Simulation summary

At the r2SCAN+SOC level, AgRh₂Zr₂(100) surface (space group P4/mbm, No. 127) (t_film = 3.7 Å) shows a surface energy σ of 1.92 J m⁻².
According to DFT (PBEsol), AuMoV₂(001) surface (space group P4/nmm, No. 129) (t_film = 12.3 Å) has a surface energy σ of 1.46 J m⁻².
According to vdW-DF2, InNSr(100) surface (space group P4/nmm, No. 129) (t_film = 3.8 Å) (remark: doubtful: it includes the strain energy of another functional's geometry) has a surface energy σ of 0.62 J m⁻².
According to DFT (PBEsol), MgN₄WZn₂(100) surface (space group I-42m, No. 121) (t_film = 11.7 Å) has a surface energy σ of 2.23 J m⁻².
At the DFT (PBEsol) level, half-Heusler CoSnTa(110) surface (space group F-43m, No. 216) (t_film = 4.2 Å) shows a surface energy σ of 2.23 J m⁻².
According to PET-MAD-S 1.6 (machine-learned potential), hcp Sn(11-20) surface (space group P6₃/mmc, No. 194) (t_film = 8.4 Å) has a surface energy σ of 0.31 J m⁻². In experiments on Sn (I41/amd), the mean surface energy is 0.68 J/m² (solid at melting point).
According to hybrid DFT (HSE06), PbYbZn(10-10) surface (space group P6₃mc, No. 186) (t_film = 4.1 Å) (remark: doubtful: it includes the strain energy of another functional's geometry) has a surface energy σ of 0.84 J m⁻².
According to r2SCAN+SOC, Ga₃Mg₂Pd₂(001) surface (space group C2/m, No. 12) (t_film = 12.4 Å) has a surface energy σ of 1.32 J m⁻².
According to PET-OMAD-S (machine-learned potential), the (110) surface of CaY2Se4 (space group Imma) (14.5 Å film) has a surface energy σ of 0.43 J m⁻².
At the DFT (PBEsol) level, CrB-type GeY(110) surface (t_film = 11.8 Å) shows a surface energy σ of 1.69 J m⁻².
At the HSE12s level, AuBa₂O₄(001) surface (space group I4/mmm, No. 139) (t_film = 12.9 Å) (remark: doubtful: it includes the strain energy of another functional's geometry) shows a surface energy σ of 0.52 J m⁻².
At the DFT (PBEsol) level, LiC₂HO₂(110) surface (space group P-1, No. 2) (t_film = 8.9 Å) shows a surface energy σ of 0.18 J m⁻².
According to DFT (PBEsol), the (001) surface of SrMoO4 (space group P21/c) (7.0 Å film) has a surface energy σ of 0.31 J m⁻².
According to PET-OMAD-S (machine-learned potential), the (110) surface of BaSrAl2 (space group Cmcm) (13.1 Å film) has a surface energy σ of 0.57 J m⁻².
At the r2SCAN+rVV10 level, α-quartz O₂Si(0001) surface (t_film = 5.5 Å) (remark: doubtful: it includes the strain energy of another functional's geometry) shows a surface energy σ of 2.68 J m⁻². Experimentally, O2Si (quartz, P3121) has a mean surface energy of 0.78 J/m² (powder).
According to DFT (PBEsol), Li₂NbSe₄V(11-20) surface (space group P-6m2, No. 187) (t_film = 6.8 Å) has a surface energy σ of 1.15 J m⁻².
According to MACE-MPA-0 (machine-learned potential), the (100) surface of Au4Ag3Sn2 (space group C2/m) (4.4 Å film) has a surface energy σ of 0.59 J m⁻².
According to hybrid DFT (HSE06), In₃NiPd(10-10) surface (space group P-3m1, No. 164) (t_film = 7.7 Å) (remark: doubtful: it includes the strain energy of another functional's geometry) has a surface energy σ of 1.22 J m⁻².
At the DFT (PBEsol) level, NiPdSnTi(110) surface (space group F-43m, No. 216) (t_film = 6.6 Å) shows a surface energy σ of 1.51 J m⁻².
At the HSEsol level, the (11-20) surface of WMoCrC3 (space group P3m1) (8.5 Å film) (remark: doubtful: it includes the strain energy of another functional's geometry) shows a surface energy σ of 3.96 J m⁻².
At the DFT (r2SCAN) level, the (110) surface of SrSc4Zn5 (space group P4/mmm) (9.6 Å film) shows a surface energy σ of 1.12 J m⁻².
According to DFT (PBEsol), the (110) surface of Na2LiRhH6 (space group Fm-3m) (7.6 Å film) has a surface energy σ of 0.58 J m⁻².
At the DFT-LDA level, F₆InMoZn(11-20) surface (space group P312, No. 149) (t_film = 5.5 Å) (remark: doubtful: it includes the strain energy of another functional's geometry) shows a surface energy σ of 0.71 J m⁻².
According to r2SCAN+rVV10, Al₄Cu₂Ni₃Pt(11-20) surface (space group P3m1, No. 156) (t_film = 6.0 Å) has a surface energy σ of 1.87 J m⁻².